crystal  system  theory  remark  lowest stable charge [e]
indium antimonide (InSb)  Zn_i  HSE06  a lower state may be missing; a further charge may be stable; this method missed its lab check  0.00
magnesium oxide (MgO)  Be_Mg  DD-RSH-CAM  -  0.00
indium phosphide (InP)  Pt_In  HSE06  a charge may not be stable  -2
2H-molybdenum ditelluride  Ru_Mo  DD-RSH-CAM  a lower state may be missing  -1